DFT results

bare Co(0001) surface, surface Co atom (bonded to 9 Co, and to N of the adsorbate; 0.2 Å above the adsorbate-free surface's top heavy atom; one of 2 alike) beside intact adsorbed benzotriazole, adsorbed at a surface density of 1.19 × 10¹⁴ per cm² by PBEsol ΔSCF on r2SCAN+rVV10 geometries (remark: its lab check passed, but had no case like this; its calibration, in a metal, may not carry over; about the mean of a spin-split line) -> Co 2p3/2 BE (vs. EF, one-point calibration to experiment) 778.20 eV
bare m-ZrO2(-111) surface, Co atom (in C12H10Co2O6; bonded to 4 C and Co, and to O of the surface) of reacted dicobalt hexacarbonyl tert-butylacetylene (rearranged), adsorbed at a surface density of 0.75 × 10¹⁴ per cm² by r2SCAN ΔSCF on r2SCAN+rVV10 geometries (remark: its lab check passed, but had no case like this; its calibration, in a metal, may not carry over; other products may be lower; less sure for a transition metal in a compound) -> Co 2p3/2 core-level binding energy (CLBE, from the surface's pre-adsorption vacuum level, aligned to one measured peak) 786.52 eV
bare W(110), Co atom (in C5H5Co; bonded to 5 C, and to 4 W of the surface) of the adsorbed product of the step CoCp2 → Co(C5H5)* + C5H5*, coverage 0.88 per nm² by RPBE ΔSCF on r2SCAN+rVV10 geometries (remark: its lab check passed, but had no case like this; its calibration, in a metal, may not carry over; the product may have lower forms; less sure for a transition metal in a compound) -> Co 2p3/2 BE (vs. EF, one-point calibration to experiment) 778.71 eV